{"compound": "DyB3O6", "space_group": "C2", "method": "r2SCAN", "ion-clamped dielectric constant": 2.70, "lowest optical phonon frequency ω_opt(Γ) [1/cm]": 119, "highest optical phonon frequency for q → 0 including the nonanalytic term [1/cm]": 1565}
{"compound": "monoclinic Ca4GeN4", "space_group": "P2_1/c", "method": "r2SCAN", "ion-clamped dielectric constant": 5.48, "lowest optical phonon frequency ω_opt(Γ) [1/cm]": 92, "highest optical phonon frequency for q → 0 including the nonanalytic term [1/cm]": 703}
{"compound": "cubic ScAgCs2F6", "space_group": "Fm-3m", "method": "r2SCAN", "ion-clamped dielectric constant": 2.51, "wavenumber of the softest optical phonon [1/cm]": 70, "highest vibrational frequency [1/cm]": 526}
{"compound": "orthorhombic TaRbB2O6", "space_group": "Ima2", "method": "r2SCAN", "ion-clamped dielectric constant": 3.14, "wavenumber of the softest optical phonon [1/cm]": -41, "highest optical phonon frequency for q → 0 including the nonanalytic term [1/cm]": 1525, "greatest of the three principal refractive indices": 1.79, "largest principal Born effective charge of Ta [e]": 9.12}
{"compound": "monoclinic TlBiI4O12", "space_group": "Cc", "method": "r2SCAN", "ion-clamped dielectric constant": 4.53}
{"compound": "tetragonal sodium azide (NaN3)", "space_group": "I4/mcm", "method": "r2SCAN", "ion-clamped dielectric constant": 2.71, "wavenumber of the softest optical phonon [1/cm]": 127, "highest optical phonon frequency for q → 0 including the nonanalytic term [1/cm]": 2196, "Pekar factor 1/ε∞ − 1/ε_0": 0.230, "expt.": "NaN3 (R-3m): electronic permittivity 2.2"}
{"compound": "trigonal lanthanum oxyselenide (La2O2Se)", "space_group": "P-3m1", "method": "r2SCAN", "ion-clamped dielectric constant": 5.16, "lowest optical phonon frequency ω_opt(Γ) [1/cm]": 102, "highest optical phonon frequency for q → 0 including the nonanalytic term [1/cm]": 524}
{"compound": "PbBrF", "space_group": "P4/nmm", "method": "HSE06", "ion-clamped dielectric constant": 4.52, "wavenumber of the softest optical phonon [1/cm]": 29, "highest vibrational frequency [1/cm]": 343}
{"compound": "cubic Sc2MgO4", "space_group": "Fd-3m", "method": "r2SCAN", "ion-clamped dielectric constant": 3.71, "lowest optical phonon frequency ω_opt(Γ) [1/cm]": 132, "highest optical phonon frequency for q → 0 including the nonanalytic term [1/cm]": 700}
{"compound": "SrCa3Zr4O12", "space_group": "P42mc", "method": "PBEsol", "ion-clamped dielectric constant": 4.66, "lowest optical phonon frequency ω_opt(Γ) [1/cm]": -14, "highest optical phonon frequency for q → 0 including the nonanalytic term [1/cm]": 773}
{"compound": "orthorhombic TlCNO", "space_group": "Ima2", "method": "r2SCAN", "ion-clamped dielectric constant": 4.34}
{"compound": "rhombohedral tristrontium tungstate (Sr3WO6)", "space_group": "R-3", "method": "r2SCAN", "ion-clamped dielectric constant": 3.91, "lowest optical phonon frequency ω_opt(Γ) [1/cm]": 85, "highest optical phonon frequency for q → 0 including the nonanalytic term [1/cm]": 809, "mean wavenumber of the polar vibrational modes [1/cm]": 107}